Computed values

Compound & Case & Theory & Remark & Thermodynamic charge-state transition energy (+1/0) measured from the valence band top of amorphous InGaZnO₄ [eV] \\
\hline
N on O's site near the interface of amorphous SiO2 on amorphous InGaZnO4 (model 2) & 1.5 Å into the amorphous InGaZnO4 from interface 1 & HSE06 & one site in one model; the glass itself may hold the carrier; this method missed its lab check & 2.05 \\